formula; system; theory; remark; result
perovskite-phase BaTiO3 with Nd occupying 4 of the Ba sites and Al occupying 4 of the Ti sites in 8 formula units; one quasi-random supercell, relaxed to zero stress, SG Cc; r²SCAN+rVV10; "not checked against measurements; 4f levels left out"; "share of O in the valence band edge 0.96; share of Ti in the conduction band edge 0.89; share of O in the conduction band edge 0.08"
rutile TiO2 with 1 Gd for Ti and 1 interstitial H in 16 formula units; lowest arrangement found, stress-free, space group P1; r²SCAN+rVV10; "not checked against measurements; the rutile cell can't hold a distortion that may lower it; 4f levels left out"; "share of O in the valence band edge 0.98; share of Ti in the conduction band edge 0.95; share of O in the conduction band edge 0.05"
perovskite BaZrO3 with 4 Hf for Zr in 8 formula units; one quasi-random cell, stress-free, space group P42/mmc; r²SCAN+rVV10; not checked against measurements; "share of O in the valence band edge 0.99; share of Zr in the conduction band edge 0.59; share of Hf in the conduction band edge 0.30; share of Ba in the conduction band edge 0.07"